crystal & symmetry & theory & remark & frequency of the lowest Γ-point optical mode (negative values denote imaginary frequencies) [1/cm] \\
\hline
InMnF4 & P-43m, no. 215 & MACE-MPA-0 (machine-learned potential) & not the ground state & -41.77 \\